Calculated properties

rock-salt NaCl(001) surface, film 14.0 angstroms in thickness by PBEsol+D3(BJ) -> specific surface energy 0.4 J m-2; vs lab value: surface energy 0.3 J/m² ((001) face, extrapolated to 0 K, cleavage or contact angle)
InTi$_2$N MAX phase(10$\bar{1}$0) surface, film 13.2 angstroms in thickness by DFT (PBEsol) -> specific surface energy 2.4 J m-2
tetragonal SnPb$_4$S$_5$(100) surface [I4/m], film 18.6 angstroms in thickness by DFT (PBEsol) (remark: doubtful: the cells may differ in a second way, such as a distortion that only some of them made, so their differences needn't come from the stated change) -> specific surface energy 0.4 J m-2
cubic AlRhIrMg(110) surface [F$\bar{4}$3m], film 6.4 angstroms in thickness by HSE06 hybrid DFT (remark: doubtful: it includes the strain energy of another functional's geometry) -> specific surface energy 2.2 J m-2
hexagonal MoZnN$_2$(11$\bar{2}$0) surface [P6$_3$/mmc], film 7.2 angstroms in thickness by DFT-LDA (remark: doubtful: it includes the strain energy of another functional's geometry) -> specific surface energy 3.0 J m-2
tetragonal Fe$_4$Mn$_3$(001) surface [I4/mmm], film 9.8 angstroms in thickness by DFT (PBEsol) -> specific surface energy 2.9 J m-2
orthorhombic AuLaSrSTe$_2$(010) surface [Cmcm], film 7.2 angstroms in thickness by HSE06 hybrid DFT -> specific surface energy 0.5 J m-2
tetragonal SnTa$_8$(110) surface [I4/mmm], film 13.9 angstroms in thickness by r²SCAN+SOC -> specific surface energy 3.0 J m-2
hexagonal Zn$_3$PdY$_3$Ge$_2$(10$\bar{1}$0) surface [P$\bar{6}$2m], film 17.8 angstroms in thickness by HSE06 hybrid DFT (remark: doubtful: it includes the strain energy of another functional's geometry) -> specific surface energy 1.4 J m-2
rhombohedral Al$_2$Ga$_2$NP$_3$(11$\bar{2}$0) surface [R3m], film 3.7 angstroms in thickness by DFT-LDA (remark: doubtful: it includes the strain energy of another functional's geometry) -> specific surface energy 0.6 J m-2
rhombohedral ReZnF$_6$(11$\bar{2}$0) surface [R$\bar{3}$], film 12.9 angstroms in thickness by SevenNet-l3i5 (machine-learned potential) -> specific surface energy 0.5 J m-2
cubic ReRb$_2$Br$_6$(110) surface [Fm$\bar{3}$m], film 11.1 angstroms in thickness by DFT (PBEsol) (remark: not the ground state) -> specific surface energy 0.1 J m-2
tetragonal WZr$_2$Si$_2$(100) surface [P4/mbm], film 10.0 angstroms in thickness by HSE06 hybrid DFT (remark: doubtful: it includes the strain energy of another functional's geometry) -> specific surface energy 2.8 J m-2
cubic CaBa$_2$TeO$_6$(110) surface [Fm$\bar{3}$m], film 5.9 angstroms in thickness by HSE06 hybrid DFT -> specific surface energy 1.1 J m-2
layered perovskite RuSr$_2$O$_4$(001) surface [I4/mmm], film 19.0 angstroms in thickness by SevenNet-0 (machine-learned potential) -> specific surface energy 0.6 J m-2
orthorhombic NiCa$_2$(010) surface [Pnma], film 9.9 angstroms in thickness by HSE12s (remark: doubtful: it includes the strain energy of another functional's geometry) -> specific surface energy 0.7 J m-2